First-principles data

transition-state theory with Eckart tunneling on PW6B95-D3(BJ)//ωB97X-D3(BJ) gives the protonolysis reaction NbHCl4(g) + H2(g) → NbH2Cl3(g) + HCl(g) (remark: the same calculation in ωB97M-V missed its lab check on rates) a decadic logarithm of the reaction rate constant in cm³ per molecule per second at 100 °C in the high-pressure limit of -30.0, a decadic logarithm of the reaction rate constant in cm³ per molecule per second at 200 °C in the high-pressure limit of -26.1, a decadic logarithm of the reaction rate constant in cm³ per molecule per second at 300 °C in the high-pressure limit of -23.6 and a decadic logarithm of the reaction rate constant in cm³ per molecule per second at 400 °C in the high-pressure limit of -21.8.
transition-state theory with Eckart tunneling on PW6B95-D3(BJ)//ωB97X-D3(BJ) gives the protonolysis reaction BCl(OH)2(g) + H2O(g) → B(OH)3(g) + HCl(g) (remark: the same calculation in ωB97M-V missed its lab check on rates) a decadic logarithm of the reaction rate constant in cm³ per molecule per second at 100 °C in the high-pressure limit of -20.5, a decadic logarithm of the reaction rate constant in cm³ per molecule per second at 200 °C in the high-pressure limit of -19.0, a decadic logarithm of the reaction rate constant in cm³ per molecule per second at 300 °C in the high-pressure limit of -17.9 and a decadic logarithm of the reaction rate constant in cm³ per molecule per second at 400 °C in the high-pressure limit of -17.1.
transition-state theory with Eckart tunneling on PW6B95-D3(BJ)//ωB97X-D3(BJ) predicts that the gas-phase protolysis NbI5 + CH3CH(CH3)OH → Nb(CH3CH(CH3)O)I4 + HI (remark: the same calculation in ωB97M-V missed its lab check on rates) has a decadic logarithm of the reaction rate constant in cm³ per molecule per second at 100 °C in the high-pressure limit of -16.0, a decadic logarithm of the reaction rate constant in cm³ per molecule per second at 200 °C in the high-pressure limit of -15.9, a decadic logarithm of the reaction rate constant in cm³ per molecule per second at 300 °C in the high-pressure limit of -15.9 and a decadic logarithm of the reaction rate constant in cm³ per molecule per second at 400 °C in the high-pressure limit of -15.8.
transition-state theory with Eckart tunneling on r²SCAN-D4//ωB97X-D3(BJ) gives the gas-phase protolysis Mo(CH2CHCH2)Cp(CO)2 + (CH3)3CNH2 → Mo((CH3)3CNH)Cp(CO)2 + CH3CHCH2 (remark: the same calculation in ωB97M-V missed its lab check on rates) a decadic logarithm of the reaction rate constant in cm³ per molecule per second at 100 °C in the high-pressure limit of -29.3, a decadic logarithm of the reaction rate constant in cm³ per molecule per second at 200 °C in the high-pressure limit of -26.4, a decadic logarithm of the reaction rate constant in cm³ per molecule per second at 300 °C in the high-pressure limit of -24.5 and a decadic logarithm of the reaction rate constant in cm³ per molecule per second at 400 °C in the high-pressure limit of -23.2.
transition-state theory with Eckart tunneling on r²SCAN-D4//ωB97X-D3(BJ) gives the gas-phase protolysis MoO2Br2 + PH3 → MoO2(PH2)Br + HBr (remark: the same calculation in ωB97M-V missed its lab check on rates) a decadic logarithm of the reaction rate constant in cm³ per molecule per second at 100 °C in the high-pressure limit of -29.0, a decadic logarithm of the reaction rate constant in cm³ per molecule per second at 200 °C in the high-pressure limit of -25.6, a decadic logarithm of the reaction rate constant in cm³ per molecule per second at 300 °C in the high-pressure limit of -23.4 and a decadic logarithm of the reaction rate constant in cm³ per molecule per second at 400 °C in the high-pressure limit of -21.8.
transition-state theory with Eckart tunneling on ωB97M-V//ωB97X-D3(BJ) gives the gas-phase protolysis TaH3Cp2 + HCOOH → TaH3(HCOO)Cp + CpH (remark: this method missed its lab check on rates; part of the path wasn't followed, so the barrier may be higher) a decadic logarithm of the reaction rate constant in cm³ per molecule per second at 100 °C in the high-pressure limit of -35.4, a decadic logarithm of the reaction rate constant in cm³ per molecule per second at 200 °C in the high-pressure limit of -30.9, a decadic logarithm of the reaction rate constant in cm³ per molecule per second at 300 °C in the high-pressure limit of -27.9 and a decadic logarithm of the reaction rate constant in cm³ per molecule per second at 400 °C in the high-pressure limit of -25.8.
transition-state theory with Eckart tunneling on PW6B95-D3(BJ)//ωB97X-D3(BJ) predicts that the gas-phase reaction MoH2Cp2 + Si(OCH3)(OSiH3)3 → MoH(CH3O)Cp2 + SiH(OSiH3)3 (second reactant: a molecular model of a methoxy group; surface modeled: silica) (remark: not checked against measurements) has a decadic logarithm of the reaction rate constant in cm³ per molecule per second at 100 °C in the high-pressure limit of -41.3, a decadic logarithm of the reaction rate constant in cm³ per molecule per second at 200 °C in the high-pressure limit of -36.3, a decadic logarithm of the reaction rate constant in cm³ per molecule per second at 300 °C in the high-pressure limit of -33.0 and a decadic logarithm of the reaction rate constant in cm³ per molecule per second at 400 °C in the high-pressure limit of -30.6.
transition-state theory with Eckart tunneling on PBE0-D3(BJ)//ωB97X-D3(BJ) predicts that the gas-phase reaction of VOCl3 with HN(CH3)2 giving VO(N(CH3)2)Cl2 and HCl (remark: the same calculation in ωB97M-V missed its lab check on rates) has a decadic logarithm of the reaction rate constant in cm³ per molecule per second at 100 °C in the high-pressure limit of -18.0, a decadic logarithm of the reaction rate constant in cm³ per molecule per second at 200 °C in the high-pressure limit of -17.3, a decadic logarithm of the reaction rate constant in cm³ per molecule per second at 300 °C in the high-pressure limit of -16.7 and a decadic logarithm of the reaction rate constant in cm³ per molecule per second at 400 °C in the high-pressure limit of -16.3.
transition-state theory with Eckart tunneling on ωB97M-V//ωB97X-D3(BJ) predicts that the reaction Si(OCH3)4(g) + SiH3N(CH3)2(g) → Si(N(CH3)2)(OCH3)3(g) + SiH3OCH3(g) (ligand exchange) (remark: not checked against measurements) has a decadic logarithm of the reaction rate constant in cm³ per molecule per second at 100 °C in the high-pressure limit of -23.4, a decadic logarithm of the reaction rate constant in cm³ per molecule per second at 200 °C in the high-pressure limit of -22.1, a decadic logarithm of the reaction rate constant in cm³ per molecule per second at 300 °C in the high-pressure limit of -21.2 and a decadic logarithm of the reaction rate constant in cm³ per molecule per second at 400 °C in the high-pressure limit of -20.5.
transition-state theory with Eckart tunneling on PW6B95-D3(BJ)//ωB97X-D3(BJ) predicts that the bimolecular gas-phase abstraction step CH3 + Ta(CH3)3Cl2 → CH3Cl + Ta(CH3)3Cl (remark: not checked against measurements; strong spin-orbit coupling is left out) has a decadic logarithm of the reaction rate constant in cm³ per molecule per second at 100 °C in the high-pressure limit of -22.4, a decadic logarithm of the reaction rate constant in cm³ per molecule per second at 200 °C in the high-pressure limit of -20.3, a decadic logarithm of the reaction rate constant in cm³ per molecule per second at 300 °C in the high-pressure limit of -18.8 and a decadic logarithm of the reaction rate constant in cm³ per molecule per second at 400 °C in the high-pressure limit of -17.8.
transition-state theory with Eckart tunneling on PW6B95-D3(BJ)//ωB97X-D3(BJ) predicts that the gas-phase ligand exchange IrH3F3 + AlH3 → IrH4F2 + AlH2F (remark: not checked against measurements; in ωB97M-V at 300 °C it's limited by collisions, so only an upper bound; a species has a lower, rearranged form; overstated, as the saddle lies below the reactants; the pair may be trapped as a complex; strong spin-orbit coupling is left out; a species is a high-lying quartet, not what would really form) has a decadic logarithm of the reaction rate constant in cm³ per molecule per second at 100 °C in the high-pressure limit of -9.4, a decadic logarithm of the reaction rate constant in cm³ per molecule per second at 200 °C in the high-pressure limit of -9.3, a decadic logarithm of the reaction rate constant in cm³ per molecule per second at 300 °C in the high-pressure limit of -9.3 and a decadic logarithm of the reaction rate constant in cm³ per molecule per second at 400 °C in the high-pressure limit of -9.2.
transition-state theory with Eckart tunneling on ωB97M-V//ωB97X-D3(BJ) predicts that the gas-phase reaction Ru(C2H5)Cp(CO)2 + Si(NH2)4 → Ru(C2H5)(NH2)(CO)2 + Si(NH2)3(cyclo[CHCHCHCHCH]) (second reactant: a molecular model of an amino group; surface modeled: silicon nitride) (remark: not checked against measurements; in ωB97M-V at 300 °C it's limited by the products' separation, so only an upper bound; another of the model's groups binds in the highest saddle, which may lie too low) has a decadic logarithm of the reaction rate constant in cm³ per molecule per second at 100 °C in the high-pressure limit of -43.5, a decadic logarithm of the reaction rate constant in cm³ per molecule per second at 200 °C in the high-pressure limit of -35.8, a decadic logarithm of the reaction rate constant in cm³ per molecule per second at 300 °C in the high-pressure limit of -30.9 and a decadic logarithm of the reaction rate constant in cm³ per molecule per second at 400 °C in the high-pressure limit of -28.3.
transition-state theory with Eckart tunneling on ωB97M-V//ωB97X-D3(BJ) predicts that the gas-phase oxidative addition Ru(CH3)Cp(CO) + H2O → RuH(CH3)Cp(OH)(CO) (remark: this method missed its lab check on rates; may be far slower at low pressure) has a decadic logarithm of the reaction rate constant in cm³ per molecule per second at 100 °C in the high-pressure limit of -21.0, a decadic logarithm of the reaction rate constant in cm³ per molecule per second at 200 °C in the high-pressure limit of -19.5, a decadic logarithm of the reaction rate constant in cm³ per molecule per second at 300 °C in the high-pressure limit of -18.5 and a decadic logarithm of the reaction rate constant in cm³ per molecule per second at 400 °C in the high-pressure limit of -17.8.
transition-state theory with Eckart tunneling on PBE0-D3(BJ)//ωB97X-D3(BJ) predicts that gas-phase Pt(acac)2 + CH3 -> Pt(CH3C(O)CHC(CH2)O)(acac) + CH4 (acac: acetylacetonate) (remark: not checked against measurements) has a decadic logarithm of the reaction rate constant in cm³ per molecule per second at 100 °C in the high-pressure limit of -15.3, a decadic logarithm of the reaction rate constant in cm³ per molecule per second at 200 °C in the high-pressure limit of -14.8, a decadic logarithm of the reaction rate constant in cm³ per molecule per second at 300 °C in the high-pressure limit of -14.4 and a decadic logarithm of the reaction rate constant in cm³ per molecule per second at 400 °C in the high-pressure limit of -14.1.
transition-state theory with Eckart tunneling on ωB97M-V//ωB97X-D3(BJ) gives the gas-phase protolysis WOCl3F + HCl → WOCl4 + HF (remark: this method missed its lab check on rates) a decadic logarithm of the reaction rate constant in cm³ per molecule per second at 100 °C in the high-pressure limit of -21.0, a decadic logarithm of the reaction rate constant in cm³ per molecule per second at 200 °C in the high-pressure limit of -19.5, a decadic logarithm of the reaction rate constant in cm³ per molecule per second at 300 °C in the high-pressure limit of -18.4 and a decadic logarithm of the reaction rate constant in cm³ per molecule per second at 400 °C in the high-pressure limit of -17.7.
transition-state theory with Eckart tunneling on PBE0-D3(BJ)//ωB97X-D3(BJ) predicts that the gas-phase abstraction by H from Al(CH3CH(CH3)O)(CH3)2, giving Al(CH3C(CH3)O)(CH3)2 + H2 has a decadic logarithm of the reaction rate constant in cm³ per molecule per second at 100 °C in the high-pressure limit of -12.4, a decadic logarithm of the reaction rate constant in cm³ per molecule per second at 200 °C in the high-pressure limit of -12.1, a decadic logarithm of the reaction rate constant in cm³ per molecule per second at 300 °C in the high-pressure limit of -12.0 and a decadic logarithm of the reaction rate constant in cm³ per molecule per second at 400 °C in the high-pressure limit of -11.8.
transition-state theory with Eckart tunneling on PBE0-D3(BJ)//ωB97X-D3(BJ) gives the gas-phase protolysis Hf(N(CH3)2)4 + (CH3)2NNH2 → Hf(CH3N(CH3)NH)(N(CH3)2)3 + HN(CH3)2 (remark: the same calculation in ωB97M-V missed its lab check on rates; overstated, as the saddle lies below the reactants) a decadic logarithm of the reaction rate constant in cm³ per molecule per second at 100 °C in the high-pressure limit of -14.5, a decadic logarithm of the reaction rate constant in cm³ per molecule per second at 200 °C in the high-pressure limit of -14.9, a decadic logarithm of the reaction rate constant in cm³ per molecule per second at 300 °C in the high-pressure limit of -15.1 and a decadic logarithm of the reaction rate constant in cm³ per molecule per second at 400 °C in the high-pressure limit of -15.2.
transition-state theory with Eckart tunneling on ωB97M-V//ωB97X-D3(BJ) predicts that the homogeneous gas reaction Ti(CH3)Cl3 + O → Ti(CH2)Cl3 + OH (abstraction by O) (remark: not checked against measurements; a lower saddle may exist) has a decadic logarithm of the reaction rate constant in cm³ per molecule per second at 100 °C in the high-pressure limit of -14.7, a decadic logarithm of the reaction rate constant in cm³ per molecule per second at 200 °C in the high-pressure limit of -14.2, a decadic logarithm of the reaction rate constant in cm³ per molecule per second at 300 °C in the high-pressure limit of -13.8 and a decadic logarithm of the reaction rate constant in cm³ per molecule per second at 400 °C in the high-pressure limit of -13.5.
transition-state theory with Eckart tunneling on ωB97M-V//ωB97X-D3(BJ) gives the gas-phase protolysis Pt(CH3)3Cp + CH3SH → Pt(CH3S)(CH3)2Cp + CH4 (remark: this method missed its lab check on rates) a decadic logarithm of the reaction rate constant in cm³ per molecule per second at 100 °C in the high-pressure limit of -35.5, a decadic logarithm of the reaction rate constant in cm³ per molecule per second at 200 °C in the high-pressure limit of -31.2, a decadic logarithm of the reaction rate constant in cm³ per molecule per second at 300 °C in the high-pressure limit of -28.3 and a decadic logarithm of the reaction rate constant in cm³ per molecule per second at 400 °C in the high-pressure limit of -26.3.
transition-state theory with Eckart tunneling on r²SCAN-D4//ωB97X-D3(BJ) predicts that WO2Cl2 + HCOOH → WO(HCOO)(OH)Cl2 (addition, gas phase) (remark: not checked against measurements; part of the path wasn't followed, so the barrier may be higher; overstated, as the saddle lies below the reactants; may be far slower at low pressure) has a decadic logarithm of the reaction rate constant in cm³ per molecule per second at 100 °C in the high-pressure limit of -10.3, a decadic logarithm of the reaction rate constant in cm³ per molecule per second at 200 °C in the high-pressure limit of -11.3, a decadic logarithm of the reaction rate constant in cm³ per molecule per second at 300 °C in the high-pressure limit of -12.0 and a decadic logarithm of the reaction rate constant in cm³ per molecule per second at 400 °C in the high-pressure limit of -12.4.
transition-state theory with Eckart tunneling on PBE0-D3(BJ)//ωB97X-D3(BJ) gives the gas-phase reaction WO2Cl2 + (CH3)2NNH2 → WO2(CH3N(CH3)NH)Cl + HCl (remark: the same calculation in ωB97M-V missed its lab check on rates) a decadic logarithm of the reaction rate constant in cm³ per molecule per second at 100 °C in the high-pressure limit of -16.3, a decadic logarithm of the reaction rate constant in cm³ per molecule per second at 200 °C in the high-pressure limit of -16.1, a decadic logarithm of the reaction rate constant in cm³ per molecule per second at 300 °C in the high-pressure limit of -16.0 and a decadic logarithm of the reaction rate constant in cm³ per molecule per second at 400 °C in the high-pressure limit of -15.9.
transition-state theory with Eckart tunneling on PBE0-D3(BJ)//ωB97X-D3(BJ) gives the vapor-phase conversion of RuCl4 into RuH(OH)Cl4 via H2O oxidative addition (remark: the same calculation in ωB97M-V missed its lab check on rates; a ground state's spin is unsure; spin-contaminated; needs a change of spin, so may be far slower; may be far slower at low pressure; a path in another spin may be far faster) a base-10 logarithm of the bimolecular rate constant in cm³ molecule⁻¹ s⁻¹ for the triplet path at 100 °C in the high-pressure limit of -46.1, a base-10 logarithm of the bimolecular rate constant in cm³ molecule⁻¹ s⁻¹ for the triplet path at 200 °C in the high-pressure limit of -38.9, a base-10 logarithm of the bimolecular rate constant in cm³ molecule⁻¹ s⁻¹ for the triplet path at 300 °C in the high-pressure limit of -34.1 and a base-10 logarithm of the bimolecular rate constant in cm³ molecule⁻¹ s⁻¹ for the triplet path at 400 °C in the high-pressure limit of -30.7.
transition-state theory with Eckart tunneling on ωB97M-V//ωB97X-D3(BJ) predicts that the gas-phase protolysis RuCp2 + CH3CH2OH → Ru(CH3CH2O)Cp + CpH (remark: this method missed its lab check on rates) has a decadic logarithm of the reaction rate constant in cm³ per molecule per second at 100 °C in the high-pressure limit of -43.1, a decadic logarithm of the reaction rate constant in cm³ per molecule per second at 200 °C in the high-pressure limit of -36.8, a decadic logarithm of the reaction rate constant in cm³ per molecule per second at 300 °C in the high-pressure limit of -32.7 and a decadic logarithm of the reaction rate constant in cm³ per molecule per second at 400 °C in the high-pressure limit of -29.9.
transition-state theory with Eckart tunneling on ωB97M-V//ωB97X-D3(BJ) gives the gas-phase ligand exchange Al(CH3CH(CH3)O)(CH3)2 + SiCl(CH3)3 → Al(CH3CH(CH3)O)(CH3)Cl + Si(CH3)4 (remark: not checked against measurements) a decadic logarithm of the reaction rate constant in cm³ per molecule per second at 100 °C in the high-pressure limit of -28.4, a decadic logarithm of the reaction rate constant in cm³ per molecule per second at 200 °C in the high-pressure limit of -25.9, a decadic logarithm of the reaction rate constant in cm³ per molecule per second at 300 °C in the high-pressure limit of -24.3 and a decadic logarithm of the reaction rate constant in cm³ per molecule per second at 400 °C in the high-pressure limit of -23.1.